- In2 Ir1 La1 in Cmcm, no. 63: DFT (PBE) K0 83 GPa
- F8 Ge1 Sc2 in C2/m, no. 12: r²SCAN+rVV10 K0 44 GPa
- Be3 Rh1 in P6_3/mmc, no. 194, no spin: DFT (r2SCAN) K0 169 GPa
- Au7 In2 Pt1 in Pm, no. 6: DFT (r2SCAN) K0 144 GPa
- Cs1 I3 V1 in P6_3/mmc, no. 194: r²SCAN+rVV10 K0 17 GPa
- Ni2 Si2 Ti1 in I4/mmm, no. 139, no spin: DFT (r2SCAN) K0 180 GPa
- In4 Ni2 Sc3 in P-6, no. 174: DFT (r2SCAN) K0 92 GPa
- F8 Ge1 Th1 in Cm, no. 8: r²SCAN+rVV10 K0 33 GPa
- L21 Co2MnSi: DFT (r2SCAN) K0 238 GPa
- Cs3CoF6 in Fm-3m: DFT (r2SCAN) K0 38 GPa
- Al3 Cu1 O6 in R3, no. 146: DFT (PBE) K0 211 GPa
- PON (phosphorus oxynitride) in I2_12_12_1, no. 24: DFT (r2SCAN) K0 58 GPa [observed: PON (cristobalite-type, I-42d): bulk modulus 59.8 GPa (single crystal, 298 K, fourth-order Birch-Murnaghan fit to 55 GPa, single-crystal X-ray diffraction)]
- Mo1 Rh1 Ta2 in Fm-3m, no. 225: DFT (PBE) K0 235 GPa
- Ag1 As1 Si1 Te1 in I2_12_12_1, no. 24: r²SCAN+rVV10 K0 62 GPa
- ReNi2Os in Pmmn: DFT (r2SCAN) K0 321 GPa
- NaLuS2 in I41/amd: DFT (r2SCAN) K0 60 GPa
- BaB6 in Pm-3m: DFT (PBE) K0 146 GPa
- NiAs-type titanium monoselenide: DFT (PBE) K0 113 GPa
- Ta3MoB4 in Pmm2: DFT (r2SCAN) K0 306 GPa
- Rh1 Te4 Y3 in I-42d, no. 122: r²SCAN+rVV10 K0 74 GPa
- Ho1 I1 O1 in P4/nmm, no. 129: r²SCAN+rVV10 K0 39 GPa
- CeO in Fm-3m: DFT (r2SCAN) K0 157 GPa
- B3 Ru5 W2 in Cmc2_1, no. 36: DFT (r2SCAN) K0 323 GPa
- Fe5 O12 Si3 in R-3c, no. 167: r²SCAN+U K0 163 GPa